We ran r²SCAN on hexagonal Ba5Re3O15F (P63cm, No. 185) and found that its electrons per atom (filled shells, F 2p) is 5.8 and its band centre from the valence band top (filled shells, F 2p) is -1.99 eV.
When orthorhombic Sr2Fe3O3S2 (Pbam, No. 55) is calculated with r²SCAN, the electrons per atom (filled shells, Fe 3d) is 6.3, the band centre from the valence band top (filled shells, Fe 3d) is -3.19 eV, the electrons per atom (filled shells, O 2p) is 5.3, the band centre from the valence band top (filled shells, O 2p) is -4.73 eV, the electrons per atom (filled shells, S 3p) is 5.2 and the band centre from the valence band top (filled shells, S 3p) is -3.74 eV.
When tetragonal HfZr2Pt intermetallic (P4/mmm, No. 123) is calculated with r²SCAN, the electrons per atom (filled shells, Hf 5d) is 3.1, the band centre from the Fermi level (filled shells, Hf 5d) is -1.30 eV, the electrons per atom (filled shells, Zr 4d) is 3.1, the band centre from the Fermi level (filled shells, Zr 4d) is -1.99 eV, the electrons per atom (filled shells, Pt 5d) is 8.9 and the band centre from the Fermi level (filled shells, Pt 5d) is -4.05 eV.
When hexagonal Y6NiAl2 intermetallic (P-62m, No. 189) is calculated with r²SCAN, the electrons per atom (filled shells, Y 4d) is 2.0, the band centre from the Fermi level (filled shells, Y 4d) is -1.29 eV, the electrons per atom (filled shells, Ni 3d) is 8.8, the band centre from the Fermi level (filled shells, Ni 3d) is -1.93 eV, the electrons per atom (filled shells, Al 3p) is 2.5 and the band centre from the Fermi level (filled shells, Al 3p) is -1.42 eV.
When tetragonal chromium zirconium tantalum oxide (CrZrTaO6) (P42nm, No. 102) is calculated with r2SCAN+U, the electrons per atom (filled shells, O 2p) is 4.9 and the band centre from the valence band top (filled shells, O 2p) is -3.10 eV.
When CaMg2Ag3 (P4/mmm) is calculated with r²SCAN, the electrons per atom (filled shells, Ag 4d) is 9.9 and the band centre from the Fermi level (filled shells, Ag 4d) is -5.21 eV.
We ran r²SCAN on RhGa2Sn (Cmcm) and found that its electrons per atom (filled shells, Sn 5s) is 1.4, its band centre from the Fermi level (filled shells, Sn 5s) is -7.32 eV, its electrons per atom (filled shells, Sn 5p) is 2.1 and its band centre from the Fermi level (filled shells, Sn 5p) is -4.23 eV.
When hexagonal Ti6NiSn2 intermetallic (P-62m, No. 189) is calculated with r²SCAN, the electrons per atom (filled shells, Ti 3d) is 2.9, the band centre from the Fermi level (filled shells, Ti 3d) is -1.40 eV, the electrons per atom (filled shells, Ni 3d) is 8.7, the band centre from the Fermi level (filled shells, Ni 3d) is -2.92 eV, the electrons per atom (filled shells, Sn 5s) is 1.4 and the band centre from the Fermi level (filled shells, Sn 5s) is -8.05 eV.
When monoclinic Y6PtTe3Se2 (C2/m, No. 12) is calculated with r2SCAN+rVV10, the electrons per atom (filled shells, Y 4d) is 2.1, the band centre from the Fermi level (filled shells, Y 4d) is -3.17 eV, the electrons per atom (filled shells, Pt 5d) is 8.9, the band centre from the Fermi level (filled shells, Pt 5d) is -3.77 eV, the electrons per atom (filled shells, Te 5s) is 1.6 and the band centre from the Fermi level (filled shells, Te 5s) is -12.50 eV.
We ran r2SCAN+rVV10 on triclinic C8H24F6N7NiP (P-1, No. 2) and found that its electrons per atom (filled shells, N 2p) is 3.5, its band centre from the valence band top (filled shells, N 2p) is -5.30 eV, its electrons per atom (filled shells, H 1s) is 0.6, its band centre from the valence band top (filled shells, H 1s) is -5.93 eV, its electrons per atom (filled shells, F 2p) is 5.4 and its band centre from the valence band top (filled shells, F 2p) is -6.29 eV.
We ran r²SCAN on EuOF (R-3m) and found that its electrons per atom (filled shells, Eu 5d) is 1.1, its band centre from the valence band top (filled shells, Eu 5d) is -3.18 eV, its electrons per atom (filled shells, Eu 4f) is 6.2, its band centre from the valence band top (filled shells, Eu 4f) is -1.04 eV, its electrons per atom (filled shells, O 2p) is 4.8 and its band centre from the valence band top (filled shells, O 2p) is -1.86 eV.
We ran r²SCAN on hexagonal titanium zinc indium carbide (Ti4ZnInC2) (P-6m2, No. 187) and found that its electrons per atom (filled shells, In 5p) is 2.4, its band centre from the Fermi level (filled shells, In 5p) is -2.89 eV, its electrons per atom (filled shells, C 2p) is 3.4 and its band centre from the Fermi level (filled shells, C 2p) is -3.41 eV.